Computed values

tetragonal Pd14GaSn (#123)
functional: DFT-r2SCAN
principal component of the electric field gradient at the gallium site: -1.83 ×10²¹ V/m²
electric field gradient asymmetry η at the gallium nucleus: 0.00
absolute value of eQV_zz/h at the gallium nucleus: 7.57 MHz
maximum gallium nuclear quadrupole resonance (NQR) frequency: 3.79 MHz
principal component of the electric field gradient at the tin site: -2.62 ×10²¹ V/m²
electric field gradient asymmetry η at the tin nucleus: 0.00

orthorhombic Nb2MoCr (#74)
functional: DFT-r2SCAN
principal component of the electric field gradient at the molybdenum site: 2.84 ×10²¹ V/m²
electric field gradient asymmetry η at the molybdenum nucleus: 0.43
absolute value of eQV_zz/h at the molybdenum nucleus: 1.51 MHz
maximum molybdenum nuclear quadrupole resonance (NQR) frequency: 0.439 MHz
principal component of the electric field gradient at the chromium site: -0.36 ×10²¹ V/m²
electric field gradient asymmetry η at the chromium nucleus: 0.12

hexagonal ThRu3B2 (#191)
functional: DFT-r2SCAN
principal component of the electric field gradient at the thorium site: 91.8 ×10²¹ V/m²
electric field gradient asymmetry η at the thorium nucleus: 0.00
absolute value of eQV_zz/h at the thorium nucleus: 6901 MHz
maximum thorium nuclear quadrupole resonance (NQR) frequency: 2070 MHz
principal component of the electric field gradient at the ruthenium site: -7.36 ×10²¹ V/m²
electric field gradient asymmetry η at the ruthenium nucleus: 0.22

monoclinic C12H16CdK2N12O16 (#12)
functional: r²SCAN+rVV10
principal component of the electric field gradient at the potassium site: -0.89 ×10²¹ V/m²
electric field gradient asymmetry η at the potassium nucleus: 0.22
absolute value of eQV_zz/h at the potassium nucleus: 1.29 MHz
maximum potassium nuclear quadrupole resonance (NQR) frequency: 0.651 MHz
principal component of the electric field gradient at the cadmium site: -8.30 ×10²¹ V/m²
electric field gradient asymmetry η at the cadmium nucleus: 0.81

Zr4CoZn (P4/mcc)
functional: DFT-r2SCAN
principal component of the electric field gradient at the zirconium site: 6.85 ×10²¹ V/m²
electric field gradient asymmetry η at the zirconium nucleus: 0.82
absolute value of eQV_zz/h at the zirconium nucleus: 29.2 MHz
maximum zirconium nuclear quadrupole resonance (NQR) frequency: 7.95 MHz
principal component of the electric field gradient at the cobalt site: -2.21 ×10²¹ V/m²
electric field gradient asymmetry η at the cobalt nucleus: 0.00

orthorhombic Cs3AtO4 (#44)
functional: r²SCAN+rVV10
principal component of the electric field gradient at the astatine site: -64.3 ×10²¹ V/m²
electric field gradient asymmetry η at the astatine nucleus: 0.06

orthorhombic LaIr2AlB (#63)
functional: DFT-r2SCAN
principal component of the electric field gradient at the lanthanum site: -5.99 ×10²¹ V/m²
electric field gradient asymmetry η at the lanthanum nucleus: 0.36
absolute value of eQV_zz/h at the lanthanum nucleus: 29.9 MHz
maximum lanthanum nuclear quadrupole resonance (NQR) frequency: 6.31 MHz
principal component of the electric field gradient at the aluminum site: 2.24 ×10²¹ V/m²
electric field gradient asymmetry η at the aluminum nucleus: 0.19

HfRhSi (Pnma)
functional: DFT-r2SCAN
principal component of the electric field gradient at the silicon site: 0.41 ×10²¹ V/m²
electric field gradient asymmetry η at the silicon nucleus: 0.77

orthorhombic SrMn2O4 (#57)
functional: r²SCAN+U
principal component of the electric field gradient at the strontium site: 2.15 ×10²¹ V/m²
electric field gradient asymmetry η at the strontium nucleus: 0.77
absolute value of eQV_zz/h at the strontium nucleus: 15.8 MHz
maximum strontium nuclear quadrupole resonance (NQR) frequency: 2.51 MHz
principal component of the electric field gradient at the manganese site: 5.82 ×10²¹ V/m²
electric field gradient asymmetry η at the manganese nucleus: 0.37

tetragonal BaLaCuRuO6 (#82)
functional: r²SCAN+U
principal component of the electric field gradient at the ruthenium site: -4.97 ×10²¹ V/m²
electric field gradient asymmetry η at the ruthenium nucleus: 0.00
absolute value of eQV_zz/h at the ruthenium nucleus: 55.2 MHz
maximum ruthenium nuclear quadrupole resonance (NQR) frequency: 16.6 MHz

tetragonal scandium digermanide (ScGe2) (#141)
functional: DFT-r2SCAN
principal component of the electric field gradient at the scandium site: -0.57 ×10²¹ V/m²
electric field gradient asymmetry η at the scandium nucleus: 0.79
absolute value of eQV_zz/h at the scandium nucleus: 3.03 MHz
maximum scandium nuclear quadrupole resonance (NQR) frequency: 0.606 MHz

monoclinic K2Cu(SeO3)2 (#12)
functional: r²SCAN+U
principal component of the electric field gradient at the potassium site: 1.23 ×10²¹ V/m²
electric field gradient asymmetry η at the potassium nucleus: 0.36
absolute value of eQV_zz/h at the potassium nucleus: 1.80 MHz
maximum potassium nuclear quadrupole resonance (NQR) frequency: 0.918 MHz
principal component of the electric field gradient at the copper site: -15.1 ×10²¹ V/m²
electric field gradient asymmetry η at the copper nucleus: 0.02

Ba2ZnSn3 (Fmmm)
functional: DFT-r2SCAN
principal component of the electric field gradient at the zinc site: 3.53 ×10²¹ V/m²
electric field gradient asymmetry η at the zinc nucleus: 0.03
absolute value of eQV_zz/h at the zinc nucleus: 10.4 MHz
maximum zinc nuclear quadrupole resonance (NQR) frequency: 3.13 MHz

monoclinic Hf4Ti2C3S3 (#15)
functional: DFT-r2SCAN
principal component of the electric field gradient at the titanium site: 1.47 ×10²¹ V/m²
electric field gradient asymmetry η at the titanium nucleus: 0.35
absolute value of eQV_zz/h at the titanium nucleus: 8.78 MHz
maximum titanium nuclear quadrupole resonance (NQR) frequency: 1.86 MHz

trigonal NaAgInCl6 (#149)
functional: r²SCAN+rVV10
principal component of the electric field gradient at the indium site: 0.40 ×10²¹ V/m²
electric field gradient asymmetry η at the indium nucleus: 0.00
absolute value of eQV_zz/h at the indium nucleus: 7.54 MHz
maximum indium nuclear quadrupole resonance (NQR) frequency: 1.26 MHz
principal component of the electric field gradient at the chlorine site: -12.4 ×10²¹ V/m²
electric field gradient asymmetry η at the chlorine nucleus: 0.32

Ca6Ag2Al (Fmmm)
functional: DFT-r2SCAN
principal component of the electric field gradient at the silver site: -0.11 ×10²¹ V/m²
electric field gradient asymmetry η at the silver nucleus: 0.79
principal component of the electric field gradient at the aluminum site: -0.25 ×10²¹ V/m²
electric field gradient asymmetry η at the aluminum nucleus: 0.05
absolute value of eQV_zz/h at the aluminum nucleus: 0.879 MHz
maximum aluminum nuclear quadrupole resonance (NQR) frequency: 0.264 MHz

tetragonal Pd5CuAg4 (#123)
functional: DFT-r2SCAN
principal component of the electric field gradient at the copper site: -1.09 ×10²¹ V/m²
electric field gradient asymmetry η at the copper nucleus: 0.00
absolute value of eQV_zz/h at the copper nucleus: 5.79 MHz
maximum copper nuclear quadrupole resonance (NQR) frequency: 2.89 MHz

Pd4SnSe8 (F-43m)
functional: DFT-r2SCAN
principal component of the electric field gradient at the tin site: 0.00 ×10²¹ V/m²

La3TiSb5 (P63/mcm)
functional: r²SCAN+rVV10
principal component of the electric field gradient at the lanthanum site: -2.76 ×10²¹ V/m²
electric field gradient asymmetry η at the lanthanum nucleus: 0.75
absolute value of eQV_zz/h at the lanthanum nucleus: 13.7 MHz
maximum lanthanum nuclear quadrupole resonance (NQR) frequency: 2.77 MHz
principal component of the electric field gradient at the titanium site: -3.65 ×10²¹ V/m²
electric field gradient asymmetry η at the titanium nucleus: 0.00

monoclinic Cs2NaInBr4 (#10)
functional: r²SCAN+rVV10
principal component of the electric field gradient at the sodium site: 0.29 ×10²¹ V/m²
electric field gradient asymmetry η at the sodium nucleus: 0.25
absolute value of eQV_zz/h at the sodium nucleus: 0.740 MHz
maximum sodium nuclear quadrupole resonance (NQR) frequency: 0.374 MHz
principal component of the electric field gradient at the indium site: 1.71 ×10²¹ V/m²
electric field gradient asymmetry η at the indium nucleus: 0.70

monoclinic Ag2NiCr2Se6 (#12)
functional: DFT-r2SCAN
principal component of the electric field gradient at the silver site: -3.48 ×10²¹ V/m²
electric field gradient asymmetry η at the silver nucleus: 0.19
principal component of the electric field gradient at the nickel site: 1.04 ×10²¹ V/m²
electric field gradient asymmetry η at the nickel nucleus: 0.20
absolute value of eQV_zz/h at the nickel nucleus: 4.07 MHz
maximum nickel nuclear quadrupole resonance (NQR) frequency: 2.05 MHz

cubic Sc12Fe6Ga (#204)
functional: DFT-r2SCAN
principal component of the electric field gradient at the scandium site: -2.92 ×10²¹ V/m²
electric field gradient asymmetry η at the scandium nucleus: 0.03
absolute value of eQV_zz/h at the scandium nucleus: 15.6 MHz
maximum scandium nuclear quadrupole resonance (NQR) frequency: 3.33 MHz
principal component of the electric field gradient at the iron site: -5.38 ×10²¹ V/m²
electric field gradient asymmetry η at the iron nucleus: 0.42

monoclinic K5NaBr6 (#12)
functional: r²SCAN+rVV10
principal component of the electric field gradient at the sodium site: -0.038 ×10²¹ V/m²
electric field gradient asymmetry η at the sodium nucleus: 0.22
absolute value of eQV_zz/h at the sodium nucleus: 0.095 MHz
maximum sodium nuclear quadrupole resonance (NQR) frequency: 0.048 MHz

Na2LiAlH6 (R-3)
functional: DFT-r2SCAN
principal component of the electric field gradient at the sodium site: 0.30 ×10²¹ V/m²
electric field gradient asymmetry η at the sodium nucleus: 0.00
absolute value of eQV_zz/h at the sodium nucleus: 0.744 MHz
maximum sodium nuclear quadrupole resonance (NQR) frequency: 0.372 MHz
principal component of the electric field gradient at the lithium site: 0.01 ×10²¹ V/m²
electric field gradient asymmetry η at the lithium nucleus: 0.00